Q: What does r2SCAN+rVV10 give for the ligand transfer F* + BCl3 → Cl* + BFCl2, which hands Cl to a top Zr atom (originally bonded to 5 F and 3 O) on fluorinated m-ZrO2(-111) with 18.0 F/nm² (1.33 nm² cell) (remark: the starting site has a lower form; the surface is metastable, as it has a lower form)?
A: The length of the new Cl-Zr bond in the product is 2.36 Å.